Relaxed structures from a DFT study of Ru(cyclo[CH2CHCHCHCHCH]) adsorbed on Ru(0001) precovered with 3.9 CO per nm²

They can include metastable forms and reference structures, such as a clean host or a free molecule. Learned potentials proposed many of the starting structures, and made any amorphous part.

A slab (C10H7O4Ru65), relaxed in rev-vdW-DF2 with the first 32 atoms held:
86
Lattice="10.8425 0 0 -5.4212 9.3898 0 0 0 25" pbc="T T F"
Ru 0 1.565 6
Ru 2.711 1.565 6
Ru 5.421 1.565 6
Ru 8.132 1.565 6
Ru -1.355 3.912 6
Ru 1.355 3.912 6
Ru 4.066 3.912 6
Ru 6.777 3.912 6
Ru -2.711 6.26 6
Ru 0 6.26 6
Ru 2.711 6.26 6
Ru 5.421 6.26 6
Ru -4.066 8.607 6
Ru -1.355 8.607 6
Ru 1.355 8.607 6
Ru 4.066 8.607 6
Ru 1.355 0.783 8.138
Ru 4.066 0.783 8.138
Ru 6.777 0.783 8.138
Ru 9.487 0.783 8.138
Ru 0 3.13 8.138
Ru 2.711 3.13 8.138
Ru 5.421 3.13 8.138
Ru 8.132 3.13 8.138
Ru -1.355 5.477 8.138
Ru 1.355 5.477 8.138
Ru 4.066 5.477 8.138
Ru 6.777 5.477 8.138
Ru -2.711 7.825 8.138
Ru 0 7.825 8.138
Ru 2.711 7.825 8.138
Ru 5.421 7.825 8.138
Ru 2.715 1.547 10.247
Ru -0.007 6.264 10.246
Ru 5.439 6.264 10.245
Ru 0.015 1.582 10.271
Ru 5.418 1.575 10.274
Ru 8.138 1.562 10.281
Ru -1.329 3.909 10.27
Ru 1.366 3.913 10.258
Ru 4.069 3.911 10.255
Ru 6.761 3.905 10.27
Ru -2.707 6.243 10.265
Ru 2.716 6.248 10.256
Ru -4.074 8.611 10.266
Ru -1.342 8.611 10.267
Ru 1.365 8.589 10.272
Ru 4.058 8.587 10.269
Ru 1.318 0.773 12.326
Ru 4.101 0.772 12.324
Ru -0.013 3.117 12.344
Ru 5.448 3.112 12.338
Ru 6.801 5.448 12.323
Ru -1.377 5.456 12.322
Ru 2.715 7.847 12.34
Ru 0.005 7.857 12.321
Ru 5.407 7.861 12.324
Ru 6.666 0.716 12.358
Ru 9.592 0.718 12.363
Ru 2.708 3.074 12.447
Ru 8.132 3.265 12.364
Ru 1.314 5.501 12.441
Ru 4.114 5.506 12.449
Ru -2.709 7.822 12.446
Ru 8.148 1.582 14.178
C 2.707 2.791 14.308
C 4.375 5.626 14.308
C 1.056 5.655 14.3
C -2.721 7.822 14.328
O 2.703 2.631 15.46
O 0.916 5.737 15.452
O 4.521 5.689 15.461
O -2.731 7.82 15.491
H 8.293 4.176 15.671
H 10.407 0.437 15.765
C 9.483 0.999 15.912
H -0.398 2.93 15.921
H 6.12 2.976 15.856
C 8.295 3.1 15.858
H 2.829 8.591 15.949
C 8.272 0.29 16.035
C 7.06 2.434 15.981
H 6.089 0.474 16.077
C 7.039 1.009 16.058
C -1.28 2.443 16.359
H -1.178 2.531 17.463

A slab (C10H7O4Ru65), relaxed in rev-vdW-DF2 with the first 32 atoms held:
86
Lattice="10.8425 0 0 -5.4212 9.3898 0 0 0 25" pbc="T T F"
Ru 0 1.565 6
Ru 2.711 1.565 6
Ru 5.421 1.565 6
Ru 8.132 1.565 6
Ru -1.355 3.912 6
Ru 1.355 3.912 6
Ru 4.066 3.912 6
Ru 6.777 3.912 6
Ru -2.711 6.26 6
Ru 0 6.26 6
Ru 2.711 6.26 6
Ru 5.421 6.26 6
Ru -4.066 8.607 6
Ru -1.355 8.607 6
Ru 1.355 8.607 6
Ru 4.066 8.607 6
Ru 1.355 0.783 8.138
Ru 4.066 0.783 8.138
Ru 6.777 0.783 8.138
Ru 9.487 0.783 8.138
Ru 0 3.13 8.138
Ru 2.711 3.13 8.138
Ru 5.421 3.13 8.138
Ru 8.132 3.13 8.138
Ru -1.355 5.477 8.138
Ru 1.355 5.477 8.138
Ru 4.066 5.477 8.138
Ru 6.777 5.477 8.138
Ru -2.711 7.825 8.138
Ru 0 7.825 8.138
Ru 2.711 7.825 8.138
Ru 5.421 7.825 8.138
Ru 2.717 1.545 10.241
Ru 0.023 1.577 10.241
Ru -2.702 6.255 10.247
Ru 5.417 1.568 10.255
Ru 8.139 1.556 10.285
Ru -1.351 3.908 10.265
Ru 1.365 3.922 10.263
Ru 4.076 3.914 10.261
Ru 6.776 3.906 10.255
Ru 0.007 6.259 10.278
Ru 2.711 6.252 10.255
Ru 5.426 6.255 10.256
Ru -4.055 8.602 10.273
Ru -1.349 8.603 10.278
Ru 1.367 8.598 10.263
Ru 4.059 8.595 10.267
Ru 1.334 0.755 12.318
Ru 4.081 0.755 12.32
Ru 0 3.144 12.323
Ru -0.004 7.845 12.319
Ru 5.428 7.882 12.312
Ru 6.653 0.712 12.351
Ru 9.614 0.726 12.351
Ru 2.695 3.073 12.44
Ru 5.447 3.12 12.355
Ru 8.148 3.195 12.362
Ru -1.33 5.444 12.381
Ru 1.318 5.462 12.378
Ru -2.7 7.865 12.383
Ru 2.712 7.887 12.412
Ru 6.775 5.446 12.471
Ru 4.093 5.472 12.461
C -2.745 6.234 13.818
C 2.774 6.266 13.804
C 5.396 4.987 13.976
Ru 8.127 1.439 14.182
C 2.612 2.888 14.315
O 2.545 6.338 14.979
O -2.554 6.355 14.995
O 5.406 4.801 15.149
O 2.556 2.786 15.47
H -0.214 0.678 15.681
H 7.932 4.033 15.659
C 8.118 2.972 15.834
H -0.575 3.15 15.805
C 9.634 1.086 15.869
H 3.276 8.511 15.921
C 8.555 0.199 16.023
C 7.011 2.118 16.031
H 5.995 2.509 15.952
C 7.223 0.713 16.111
H 6.378 0.027 16.168
C -1.349 2.533 16.285
H -1.217 2.654 17.383

A slab (C10H7O4Ru65), relaxed in rev-vdW-DF2 with the first 32 atoms held:
86
Lattice="10.8425 0 0 -5.4212 9.3898 0 0 0 25" pbc="T T F"
Ru 0 1.565 6
Ru 2.711 1.565 6
Ru 5.421 1.565 6
Ru 8.132 1.565 6
Ru -1.355 3.912 6
Ru 1.355 3.912 6
Ru 4.066 3.912 6
Ru 6.777 3.912 6
Ru -2.711 6.26 6
Ru 0 6.26 6
Ru 2.711 6.26 6
Ru 5.421 6.26 6
Ru -4.066 8.607 6
Ru -1.355 8.607 6
Ru 1.355 8.607 6
Ru 4.066 8.607 6
Ru 1.355 0.783 8.138
Ru 4.066 0.783 8.138
Ru 6.777 0.783 8.138
Ru 9.487 0.783 8.138
Ru 0 3.13 8.138
Ru 2.711 3.13 8.138
Ru 5.421 3.13 8.138
Ru 8.132 3.13 8.138
Ru -1.355 5.477 8.138
Ru 1.355 5.477 8.138
Ru 4.066 5.477 8.138
Ru 6.777 5.477 8.138
Ru -2.711 7.825 8.138
Ru 0 7.825 8.138
Ru 2.711 7.825 8.138
Ru 5.421 7.825 8.138
Ru 5.441 6.264 10.241
Ru 0.005 1.575 10.28
Ru 2.716 1.561 10.26
Ru 5.433 1.569 10.256
Ru 8.14 1.559 10.291
Ru -1.327 3.914 10.259
Ru 1.378 3.908 10.271
Ru 4.067 3.899 10.255
Ru 6.764 3.909 10.266
Ru -2.705 6.245 10.269
Ru -0.002 6.27 10.253
Ru 2.719 6.258 10.257
Ru -4.064 8.614 10.254
Ru -1.338 8.605 10.252
Ru 1.359 8.593 10.268
Ru 4.066 8.588 10.273
Ru 1.334 0.801 12.325
Ru 0.01 3.117 12.337
Ru 2.695 3.119 12.326
Ru 5.451 3.13 12.327
Ru 6.799 5.439 12.319
Ru -1.375 5.452 12.322
Ru 2.714 7.845 12.339
Ru 0.023 7.852 12.329
Ru 5.416 7.856 12.323
Ru 6.695 0.712 12.357
Ru 9.601 0.707 12.361
Ru 8.14 3.264 12.368
Ru -2.712 7.796 12.442
Ru 4.082 0.808 12.464
Ru 1.329 5.489 12.45
Ru 4.104 5.487 12.453
Ru 8.155 1.609 14.181
C 3.966 1.05 14.322
C 1.092 5.537 14.316
C 4.343 5.469 14.318
C -2.803 7.52 14.302
O 3.896 1.199 15.475
O 4.484 5.458 15.474
O 0.953 5.563 15.472
O -2.857 7.352 15.452
H 10.538 0.505 15.607
H 8.292 4.164 15.745
C 9.603 1.027 15.82
H -0.347 2.991 15.847
C 8.341 3.084 15.898
H 3.023 8.571 15.879
C 8.429 0.267 15.993
H 6.175 2.87 15.996
C 7.176 0.938 16.104
C 7.142 2.366 16.061
H 6.249 0.371 16.165
C -1.187 2.457 16.312
H -1.031 2.511 17.413

A slab (C10H7O4Ru65), relaxed in rev-vdW-DF2 with the first 32 atoms held:
86
Lattice="10.8425 0 0 -5.4212 9.3898 0 0 0 25" pbc="T T F"
Ru 0 1.565 6
Ru 2.711 1.565 6
Ru 5.421 1.565 6
Ru 8.132 1.565 6
Ru -1.355 3.912 6
Ru 1.355 3.912 6
Ru 4.066 3.912 6
Ru 6.777 3.912 6
Ru -2.711 6.26 6
Ru 0 6.26 6
Ru 2.711 6.26 6
Ru 5.421 6.26 6
Ru -4.066 8.607 6
Ru -1.355 8.607 6
Ru 1.355 8.607 6
Ru 4.066 8.607 6
Ru 1.355 0.783 8.138
Ru 4.066 0.783 8.138
Ru 6.777 0.783 8.138
Ru 9.487 0.783 8.138
Ru 0 3.13 8.138
Ru 2.711 3.13 8.138
Ru 5.421 3.13 8.138
Ru 8.132 3.13 8.138
Ru -1.355 5.477 8.138
Ru 1.355 5.477 8.138
Ru 4.066 5.477 8.138
Ru 6.777 5.477 8.138
Ru -2.711 7.825 8.138
Ru 0 7.825 8.138
Ru 2.711 7.825 8.138
Ru 5.421 7.825 8.138
Ru 2.717 1.54 10.238
Ru -2.704 6.244 10.234
Ru 0.023 1.576 10.253
Ru 5.415 1.567 10.267
Ru 8.139 1.559 10.278
Ru -1.338 3.908 10.271
Ru 1.368 3.921 10.268
Ru 4.073 3.913 10.264
Ru 6.768 3.907 10.278
Ru 0.007 6.262 10.269
Ru 2.706 6.251 10.253
Ru 5.434 6.261 10.259
Ru -4.063 8.609 10.262
Ru -1.343 8.611 10.259
Ru 1.36 8.594 10.271
Ru 4.065 8.586 10.267
Ru 1.319 0.775 12.318
Ru 4.098 0.768 12.323
Ru 0.004 3.138 12.33
Ru -1.35 5.448 12.322
Ru -0.008 7.838 12.32
Ru 5.429 7.882 12.322
Ru 6.66 0.709 12.352
Ru 9.603 0.718 12.354
Ru 5.448 3.104 12.361
Ru 8.147 3.24 12.367
Ru 6.801 5.426 12.39
Ru 1.315 5.462 12.385
Ru -2.704 7.814 12.441
Ru 2.716 7.881 12.4
Ru 2.697 3.067 12.45
Ru 4.094 5.48 12.475
C 2.759 6.242 13.806
C 5.379 5.085 13.952
Ru 8.143 1.503 14.177
C 2.643 2.877 14.324
C -2.744 7.795 14.322
O 2.536 6.35 14.98
O 5.556 4.989 15.123
O 2.611 2.773 15.481
O -2.775 7.789 15.484
H -0.301 0.552 15.709
H 8.091 4.092 15.67
C 8.201 3.02 15.847
C 9.575 1.03 15.88
H 6.05 2.709 15.92
H -0.482 3.04 15.853
H 3.081 8.524 15.915
C 8.434 0.219 16.018
C 7.034 2.246 16.012
H 6.248 0.207 16.125
C 7.143 0.828 16.084
C -1.307 2.478 16.314
H -1.186 2.579 17.416

A slab (C10H7O4Ru65), relaxed in rev-vdW-DF2 with the first 32 atoms held:
86
Lattice="10.8425 0 0 -5.4212 9.3898 0 0 0 25" pbc="T T F"
Ru 0 1.565 6
Ru 2.711 1.565 6
Ru 5.421 1.565 6
Ru 8.132 1.565 6
Ru -1.355 3.912 6
Ru 1.355 3.912 6
Ru 4.066 3.912 6
Ru 6.777 3.912 6
Ru -2.711 6.26 6
Ru 0 6.26 6
Ru 2.711 6.26 6
Ru 5.421 6.26 6
Ru -4.066 8.607 6
Ru -1.355 8.607 6
Ru 1.355 8.607 6
Ru 4.066 8.607 6
Ru 1.355 0.783 8.138
Ru 4.066 0.783 8.138
Ru 6.777 0.783 8.138
Ru 9.487 0.783 8.138
Ru 0 3.13 8.138
Ru 2.711 3.13 8.138
Ru 5.421 3.13 8.138
Ru 8.132 3.13 8.138
Ru -1.355 5.477 8.138
Ru 1.355 5.477 8.138
Ru 4.066 5.477 8.138
Ru 6.777 5.477 8.138
Ru -2.711 7.825 8.138
Ru 0 7.825 8.138
Ru 2.711 7.825 8.138
Ru 5.421 7.825 8.138
Ru 2.713 1.558 10.248
Ru 2.708 6.262 10.241
Ru 5.45 6.273 10.246
Ru -4.059 8.608 10.24
Ru 8.133 1.548 10.256
Ru -0.005 1.568 10.253
Ru 5.433 1.566 10.255
Ru -1.343 3.915 10.255
Ru 1.361 3.905 10.276
Ru 4.066 3.89 10.3
Ru 6.762 3.913 10.266
Ru -2.7 6.243 10.263
Ru 0.004 6.263 10.284
Ru -1.362 8.601 10.264
Ru 1.354 8.606 10.264
Ru 4.069 8.603 10.279
Ru 6.786 0.812 12.314
Ru 9.477 0.778 12.312
Ru -0.01 3.122 12.313
Ru -1.367 5.45 12.313
Ru 6.755 5.459 12.329
Ru 4.103 5.629 12.331
Ru 0.005 7.831 12.323
Ru 5.412 7.801 12.317
Ru 1.322 0.813 12.445
Ru 4.101 0.777 12.444
Ru 2.599 3.077 12.374
Ru 5.525 3.066 12.387
Ru 1.332 5.452 12.409
Ru 2.733 7.811 12.415
Ru 8.136 3.128 12.475
Ru -2.724 7.766 12.451
Ru 3.968 4.213 14.094
C 4.331 0.845 14.311
C 1.03 0.879 14.306
C -2.767 7.421 14.301
C 8.251 3.116 14.352
C 1.306 7.023 14.362
H 0.364 7.631 14.397
C 1.135 5.613 14.622
C 2.541 7.723 14.612
H 0.115 5.28 14.838
H 2.408 8.787 14.847
H 4.608 7.285 15.163
C 2.199 4.897 15.33
O -2.774 7.226 15.449
O 0.874 0.933 15.457
O 4.463 0.85 15.467
O 8.321 3.112 15.512
C 3.581 7.05 15.501
C 3.406 5.556 15.688
H 1.905 3.972 15.838
H 3.971 5.134 16.533
H 3.501 7.515 16.506
